First-principles data

zircon-type hafnium orthosilicate, Co dopant on a Hf site, charge 0, spin 5/2, about Cs symmetry, nucleus: O with 1 Si at 1.66 Å and 1 Hf at 2.15 Å, 2.78 Å from the atom with the most spin by HSE06 => smallest-magnitude principal value of the ¹⁷O hyperfine tensor 13.6 MHz, intermediate-magnitude principal value of the ¹⁷O hyperfine tensor 13.8 MHz, ¹⁷O A-tensor eigenvalue of largest magnitude -56.7 MHz, core-polarization contribution to the ¹⁷O isotropic hyperfine coupling constant 19.4 MHz
Al$_2$O$_3$(0001) (α phase, clean surface), I atom (bonded to Ti, and to Al of the surface; I-Ti 2.88 Å, I-surface Al 2.61 Å) of intact adsorbed TiI4, coverage 0.73 per nm² by HSE06 ΔSCF on r2SCAN+rVV10 geometries (remark: its lab check passed, but had no case like this; partly dissociated, with a bond stretched by over 18%; at best metastable, as a reacted form is lower) => I 3d5/2 binding energy (referenced to the vacuum level of the adsorbate-free surface, calibrated to one measured line) 625.19 eV
monoclinic zirconium oxide, C dopant on an O site paired with a Ti dopant on a Zr site, charge +1, spin 1/2, on the O site with 3 Zr at a mean 2.09 Å, about C1 symmetry, nucleus: Zr with 7 O at 2.03 to 2.38 Å, 3.16 Å from the atom with the most spin by DD-PBE0 on HSE06 geometries (remark: hardly checked against measurements for such a metal; this charge is never the stable one; the isotropic part is numerically unsure by about 3 MHz; the isotropic part lacks core polarization) => isotropic hyperfine parameter a for zirconium-91 -9.79 MHz
reaction [Ag(CH$_2$N$_5$)(H$_2$O)] + CH$_2$N$_5$⁻ ⇌ [Ag(CH$_2$N$_5$)$_2$]⁻ + H$_2$O in aqueous solution, ligand, in any protonation state: 5-aminotetrazolate by PBE0-D3(BJ)/SMD//B3LYP-D4 with 12 explicit outer waters (remark: the same calculation in ωB97M-V/SMD missed its lab check; the method's mean absolute error on like measurements is 3.3 log units) => log10 of the association constant at 25 °C 4.5
bare monoclinic-phase HfO$_2$ (001) substrate, C atom (bonded to 2 F and C) of intact adsorbed hexafluorobutadiene, coverage 0.95 per nm² by PBEsol ΔSCF on r2SCAN+rVV10 geometries (remark: not checked against measurements; the surface is metastable, as it has a lower form; at best metastable, as a reacted form is lower; a bond of the surface opens) => C 1s core-level shift (CLS) from the line of C with bonds to 2 F and to C in gas-phase C$_4$F$_6$ -0.73 eV
amorphous In-Ga-Zn oxide (In:Ga:Zn = 1:3:6), O atom (bonded to 1 Ga and 2 Zn; 2.90 Å from the defect) at interstitial H (charge +1; as a hydroxyl; nearest metals Zn at 2.3 Å, Ga at 2.5 Å, Ga at 2.6 Å, Zn at 2.7 Å and Ga at 3.1 Å) by r2SCAN (remark: such values missed their lab check; a learned potential made the glass) => ¹⁷O QCC (C_Q) 4.60 MHz, asymmetry parameter of the nuclear quadrupole interaction 0.36
bilayer of GaSe-type GaInS2 (S-Ga-In-S from the bottom) on HfSe2 midway between AbC AbbA and AbC BccB stacking, sites lettered from the bottom, anions in capitals, strained to a common lattice by rev-vdW-DF2 (remark: not checked against measurements; sensitive to the choice of valence shells) => energy relative to AbC AbbA stacking 26.18 meV per unit cell, interlayer distance between facing atomic planes 3.198 Å
gallium(III) phosphide, Mo interstitial defect by DD-RSH-CAM => nearest-neighbour Mo–Ga distance, charge state +3 2.62 Å